{"compound": "CSiO₄", "space_group": "P2₁, #4", "method": "DFT-PBE", "mean bond length between the C site and its 4 nearest neighbours [Å]": 1.386}
{"compound": "PtPdSi2", "space_group": "Pmn21", "method": "DFT-PBE", "remark": "doubtful: it includes the strain energy of another functional's geometry", "ΔH_f [eV per atom]": -0.6}
{"compound": "ordered In₀.₅Al₀.₅Sb", "space_group": "I4̄2d, #122", "system": "+3% biaxial strain in the (001) plane", "method": "PW91", "computed minimum direct energy gap [eV]": 0.177}
{"compound": "MnCoSeTe", "system": "2D slab", "method": "revPBE", "remark": "doubtful", "average DOS within approximately ±0.2 eV of the Fermi level [states/eV per atom]": 0.881, "spin polarization ratio near the Fermi energy [%]": 32.77, "highest spin magnetic moment among all atomic sites [Bohr magnetons]": 2.959}
{"compound": "K₂V₂O₅F₂", "space_group": "C2/c, #15", "method": "PBE+U", "cell volume per atom [Å3/atom]": 18}
{"compound": "YRu₂Si₂", "space_group": "I4/mmm, #139", "system": "at 12 GPa", "method": "PET-OMat-S (machine-learned potential)", "cell volume per atom [Å3/atom]": 16}
{"compound": "trilithium antimonide", "space_group": "Fm3̄m, #225", "system": "-1.2% biaxial strain in the (111) plane", "method": "DFT-PBEsol", "harmonic mean of the directional hole effective masses [m_0]": 0.282, "energy relative to the unstrained structure [meV per atom]": 1.817, "average in-plane stress (σ_xx + σ_yy)/2 (tensile > 0) [GPa]": -1.297}
{"compound": "Ca₂Mn₃Ni₉As₇", "space_group": "P6̄, #174", "method": "DFT-PBE", "highest spin magnetic moment among all atomic sites [Bohr magnetons]": 3.170}
{"compound": "In₂GaAlO₆", "space_group": "P6̄m2, #187", "system": "+3% uniaxial strain along [11-20]", "method": "DFT (LDA)", "mean transverse strain ε_trans [%]": -1.031}
{"compound": "ordered Mg₀.₅Cd₀.₅Cl₂", "system": "2D slab, +1.5% biaxial strain in its plane", "method": "DFT-PBEsol", "energy relative to the unstrained structure [meV per atom]": 1.860, "avg. in-plane σ_2D (tension > 0) [N/m]": 0.630}
{"compound": "Co₃Pt₂Ni₃", "space_group": "P4mm, #99", "method": "WC", "magnetization M [μB per atom]": 1.0}
{"compound": "Pt₂IrAg", "space_group": "C2/m, #12", "system": "on the lattice of Ru2IrAg", "method": "PW91", "average DOS within approximately ±0.2 eV of the Fermi level [states/eV per atom]": 1.333, "mean carrier speed at the Fermi energy [10⁵ m/s]": 2.753}